{"compound": "reaction Ni(tmeda)Cl2* → Ni(CH3N(CH2)CH2CH2N(CH3)CH3)Cl2* + H* on Ni/Si-terminated NiSi(111)", "system": "tmeda: tetramethylethylenediamine", "method": "harmonic transition-state theory on r2SCAN+rVV10//rev-vdW-DF2", "remark": "the same calculation in rev-vdW-DF2 missed its lab check on barriers; may be bound too weakly, as this method favours another spin; it probably has a faster way to split", "log10 of the forward rate constant in s⁻¹ (200 °C)": -4.8, "log10 of the forward rate constant in s⁻¹ (300 °C)": -1.8, "log10 of the forward rate constant in s⁻¹ (400 °C)": 0.2, "log10 of the backward rate constant in s⁻¹ (300 °C, per site at unit coverages)": -15.5, "log10 of the reaction probability per collision from the gas (300 °C)": -0.4}